Calculated properties

N_O in a-InGaZnO4 (cooling rate 3 K/ps), at an O site originally bonded to Ga at 1.82 Å, Zn at 1.91 Å, In at 2.07 Å by HSE06 (relaxed in HSE06) (remark: a learned potential made the glass; not checked against measurements, and a related check on crystals missed; one site in one model) → reaction energy for filling the oxygen vacancy with ½N2 (charge state 0 → -1, Fermi level at the CBM, negative if favorable) 0.28 eV, reaction energy for filling the oxygen vacancy with ½N2 (charge state +2 → -1, Fermi level at the CBM, negative if favorable) -1.42 eV
N_O defect in a-In-Ga-Zn-O with a cation ratio of In:Ga:Zn = 5:1:6, at an O site originally bonded to In at 1.99 Å, In at 2.19 Å, In at 2.20 Å, In at 2.24 Å by HISS (remark: a learned potential made the glass; not checked against measurements, and a related check on crystals missed; one site in one model) → reaction energy for filling the oxygen vacancy with ½N2 (charge state 0 → -1, Fermi level at the CBM, negative if favorable) 0.27 eV, reaction energy for filling the oxygen vacancy with ½N2 (charge state +2 → -1, Fermi level at the CBM, negative if favorable) -0.33 eV
N-for-O substitution in amorphous In-Ga oxide with 2 In to every 1 Ga, at an O site originally bonded to Ga at 1.85 Å, In at 2.17 Å, In at 2.18 Å, Ga at 2.23 Å by HISS (remark: a learned potential made the glass; not checked against measurements, and a related check on crystals missed; one site in one model) → reaction energy for filling the oxygen vacancy with ½N2 (charge state 0 → -1, Fermi level at the CBM, negative if favorable) -0.39 eV, reaction energy for filling the oxygen vacancy with ½N2 (charge state +2 → -1, Fermi level at the CBM, negative if favorable) -0.48 eV
N-for-O substitution in amorphous In-Zn oxide with 1 In to every 1 Zn, at an O site originally bonded to In at 2.08 Å, In at 2.09 Å, In at 2.26 Å, In at 2.33 Å by HISS (remark: a learned potential made the glass; not checked against measurements, and a related check on crystals missed; one site in one model; includes a lasting rearrangement of the glass) → reaction energy for filling the oxygen vacancy with ½N2 (charge state +2 → -1, Fermi level at the CBM, negative if favorable) 0.79 eV